| Formula | Case | Method | Density of states within about 0.2 eV of the Fermi energy [states/eV per atom] |
|---|---|---|---|
| L10 TiAl (101) surface | 9.2 Å thick layer | DFT (PBEsol) | 1.256 |